First-principles data

Ti6CuRu2Zn3 [Cmmm] was studied in AM05 (remark: doubtful: it includes the strain energy of another functional's geometry), where its energy of mixing from Ti2RuZn and Ti2CuZn in the P4/mmm structure equals -4.086 meV/atom.
Ti6Cu2RuZn3 [Cmmm] was studied in AM05 (remark: doubtful: it includes the strain energy of another functional's geometry), where its energy of mixing from Ti2RuZn and Ti2CuZn in the P4/mmm structure equals -12.36 meV/atom.